When Al3 Ca1 Os2 (space group P4/mmm) is calculated with DFT-HSE06, the lowest Γ-point phonon frequency excluding acoustic modes (imaginary reported as negative) is 79.23 cm-1.

When Hf1 Nb1 Pt1 S6 (space group P3m1) is calculated with DFT-r2SCAN (remark: doubtful: it includes the strain energy of another functional's geometry), the ΔHf is -1.14 eV per atom.

We ran HISS on Ta3 W2 (space group C2/m) and found that its ΘD (elastic) is 275.6 K. Experimentally, Ta0.60W0.40 (alloy, A2 (bcc), Im-3m) has a Debye temperature of 291 K (calorimetric, low-temperature limit).

We ran DFT-HSE06 on K2Na2TiTe4 (space group C222) and found that its lattice parameter a is 7.031 angstrom, its length of lattice vector b is 14.72 angstrom, its lattice constant c is 7.299 angstrom, its density is 3.000 g cm⁻³, its average nearest-neighbor distance is 2.936 angstrom and its minimum first-shell coordination distance d_min of Na is 3.027 angstrom.

When Nb3Au2 (space group I4/mmm) is calculated with DFT-PBEsol, the lowest Γ-point phonon frequency excluding acoustic modes (imaginary reported as negative) is 98.18 cm-1.

When RbLiGeF6 (space group P312) is calculated with DFT (LDA) (remark: doubtful), the hole effective mass (harmonic mean over directions) is 7.894 mₑ.

When Al3 As2 Ga1 P2 (space group Amm2) is calculated with DFT-r2SCAN, the atomic volume is 21.6 Å³ per atom.

When C2 Ge1 N4 (space group Pn-3m) is calculated with DFT-r2SCAN (remark: without LO-TO splitting), the maximum zone-center phonon frequency (no LO-TO splitting) is 2450 cm-1.

When Ca1 Lu2 N1 Sb1 (space group P4/mmm) is calculated with DFT-r2SCAN, the ρ0 × λ (∥ c) is 9.325 10⁻¹⁶ Ω m².

When Ti6Co4CuAg (space group I4/mmm) is calculated with DFT-PBEsol, the DOS within ~0.4 eV of EF is 1.170 states/eV per atom, the near-EF spin polarization is 13.47 %, the highest phonon frequency at q = 0 for the cell used in the calculation is 312.7 cm-1, the largest local magnetic moment (spin contribution) is 0.646 μB and the mixing energy relative to Ti3Co2Cu and Ti3Co2Ag in the P4/mmm structure is 19.27 meV atom⁻¹.

When C3 Hf2 Ta1 (space group I4/mmm) is calculated with DFT-r2SCAN, the ρ0 × λ (∥ c) is 12.71 10⁻¹⁶ Ω m².

We ran DFT-PBEsol on Au2 Cs2 Mg2 S3 Se1 (space group Cm) and found that its ΔHf is -1.03 eV per atom.